DFT results

trigonal Ge1 Mg1 O6 Te1 [P312, No. 149]
functional: DFT-PBEsol
lowest zone-center optical phonon frequency (negative if imaginary): 149.0 cm-1
one-third of the trace of the high-frequency dielectric tensor: 3.743
zero-frequency electronic refractive index (directional average): 1.935
optical birefringence (extraordinary minus ordinary): -0.206

orthorhombic Co1 Ni1 [Pnma, No. 62]
functional: r2SCAN+rVV10
DOS near EF (about ±0.2 eV): 0.672 states/eV per atom
near-EF spin polarization: -60.82 %
largest local spin magnetic moment μ_spin: 1.992 Bohr magnetons
measured: Co1 Ni1 (Fm-3m): ordered moment = 1.8 μB (for Co, neutron diffraction)

cubic Co1 Cu1 [Pm-3m, No. 221]
functional: PBEsol+SOC
calculated band gap: 0.00 eV

tetragonal Ga1 Ti2 Zn1 [P4/mmm, No. 123], +3.6% biaxial strain parallel to (001), zero out-of-plane strain
functional: DFT (r2SCAN)
remark: doubtful
mean carrier speed at the Fermi energy: 2.522 10⁵ m/s

trigonal Cu1 Ni8 Pt1 Sn2 [P3m1, No. 156]
functional: DFT (r2SCAN)
formation energy from the elements: 0.00 eV per atom

monoclinic Cs1 H1 Mo1 O9 Sb2 [P2_1/c, No. 14], lattice parameters set to CsHP2MoO9 values
functional: hybrid DFT (HSE06)
calculated minimum vertical band gap: 3.928 eV

rhombohedral sodium trifluorozincate [R3c, No. 161]
functional: hybrid DFT (HSE06)
calculated band gap: 6.21 eV

tetragonal Ag1 In4 Ta5 [P4/mmm, No. 123], under 8 GPa pressure
functional: LAK
DOS near EF (about ±0.2 eV): 0.485 states/eV per atom

rhombohedral C4 P1 V4 W1 [R-3m, No. 166]
functional: hybrid DFT (HSE06)
mean atomic volume: 9.9 A^3/atom

tetragonal Ni4 Se1 [P-42_1c, No. 114]
functional: PBEsol+DMFT
maximum PM-phase persistent d-shell moment: 0.122 Bohr magnetons
maximum equal-time d-shell moment: 0.980 Bohr magnetons
quasiparticle mass enhancement factor m*/mb: 1.641

rhombohedral Ag3 As1 S3 Te1 [R3m, No. 160]
functional: HSE12s
calculated minimum vertical band gap: 1.821 eV

orthorhombic Bi2 Sb1 Se4 [Imma, No. 74]
functional: DFT-PBEsol
DOS near EF (about ±0.4 eV): 0.338 states/eV per atom
GH: 15.08 GPa
E_VRH: 40.77 GPa
VRH Poisson's ratio: 0.352
polycrystalline longitudinal sound velocity: 3.061 km s⁻¹
aggregate shear-wave velocity VS: 1.462 km s⁻¹